First-principles data

DFT-r2SCAN gives Cd<sub>2</sub>SiO<sub>4</sub> in Fd-3m, no. 227 a formation energy of -1.95 eV/atom.

DFT-r2SCAN predicts that AcCN<sub>2</sub>Cl in P2<sub>1</sub>/m, no. 11 has a formation energy of -1.52 eV/atom.

r²SCAN+rVV10 predicts that KB<sub>2</sub>PO<sub>6</sub> in Pna2<sub>1</sub>, no. 33 has a formation energy of -2.54 eV/atom.

DFT-r2SCAN gives Li<sub>3</sub>N<sub>3</sub>Br<sub>2</sub> in C2/m, no. 12 a formation energy of -0.95 eV/atom.

optB88-vdW gives NbHfTe in P4/nmm, no. 129 a formation energy of -0.45 eV/atom.

DFT-r2SCAN gives Li<sub>5</sub>H in R-3m, no. 166 a formation energy of -0.12 eV/atom.

r²SCAN+rVV10 predicts that KGe2SiP3 in Pmc21 has a formation energy of -0.31 eV/atom.

rev-vdW-DF2 predicts that WTaTe<sub>2</sub> in P-6, no. 174 has a formation energy of -0.05 eV/atom.

DFT-r2SCAN predicts that Cu2MnAl Heusler alloy in Fm-3m has a formation energy of -0.23 eV/atom.

DFT-r2SCAN predicts that Sr<sub>3</sub>Se<sub>2</sub>O<sub>6</sub>Cl<sub>2</sub> in C2, no. 5 has a formation energy of -2.26 eV/atom.

DFT-HSE06 predicts that NaCaInAs2 in Cmc21 has a formation energy of -0.76 eV/atom.

r²SCAN+D4 predicts that MoTe<sub>2</sub>O<sub>7</sub> in Pmn2<sub>1</sub>, no. 31 has a formation energy of -1.47 eV/atom.

r²SCAN+D4 predicts that UOBr<sub>4</sub> in I4/m, no. 87 has a formation energy of -1.71 eV/atom.

r²SCAN+rVV10 gives HfLi<sub>2</sub>Cl<sub>6</sub> in C2/m, no. 12 a formation energy of -2.18 eV/atom.

DFT-PBE gives In<sub>3</sub>MgNa<sub>2</sub> in P4/mmm, no. 123 a formation energy of -0.12 eV/atom.

r²SCAN+rVV10 gives NbO<sub>4</sub>Cl in Cm, no. 8 a formation energy of -1.54 eV/atom.

DFT-r2SCAN predicts that KScOF2 in P4/mmm has a formation energy of -3.55 eV/atom.

DFT-r2SCAN gives ordered In<sub>0.5</sub>Ga<sub>2.5</sub>BO<sub>6</sub> in P2<sub>1</sub>/m, no. 11 a formation energy of -2.16 eV/atom.

DFT-HSE06 gives GaAgSe<sub>2</sub> in P-4m2, no. 115 a formation energy of -0.55 eV/atom. Measurements on GaAgSe2 (I-42d) find a formation enthalpy of -239.4 kJ/mol, or -0.6203 eV/atom (298 K, EMF).

DFT-r2SCAN gives TlLi<sub>6</sub>Te in R-3m, no. 166 a formation energy of -0.54 eV/atom.

DFT-r2SCAN gives Y3InO6 in Ia-3 a formation energy of -3.34 eV/atom.

DFT-r2SCAN gives VNaO<sub>3</sub> in R3c, no. 161 a formation energy of -2.44 eV/atom. Experimentally, VNaO3 (monoclinic, C2/c) has a formation enthalpy of -1145 kJ/mol (298 K).

rev-vdW-DF2 predicts that As<sub>2</sub>O in Pmn2<sub>1</sub>, no. 31 has a formation energy of -0.49 eV/atom.

optB86b-vdW predicts that TaHg<sub>3</sub>S<sub>2</sub> in R3m, no. 160 has a formation energy of -0.55 eV/atom.

DFT-r2SCAN predicts that MgRuGe in I4mm has a formation energy of -0.33 eV/atom.

DFT-r2SCAN gives RbGaSn2O6 in C2/m a formation energy of -1.91 eV/atom.

r²SCAN+rVV10 gives CsPS<sub>4</sub> in C2/m, no. 12 a formation energy of -0.68 eV/atom.

DFT-r2SCAN predicts that In3AsSe3 in Amm2 has a formation energy of -0.60 eV/atom.

DFT-HSE06 gives LiGa2SbSe2 in I-4m2 a formation energy of -0.72 eV/atom.

optB86b-vdW predicts that Al<sub>3</sub>PS<sub>3</sub> in Cm, no. 8 has a formation energy of -0.96 eV/atom.

r²SCAN+rVV10 predicts that Na4CdAs2 in R-3m has a formation energy of -0.49 eV/atom.

DFT-r2SCAN gives AlKSi<sub>2</sub>O<sub>6</sub> in C2, no. 5 a formation energy of -2.99 eV/atom. As measured, AlKSi2O6 (leucite, I41/a) has a formation enthalpy of -3037.8 kJ/mol, or -3.1485 eV/atom (298.15 K).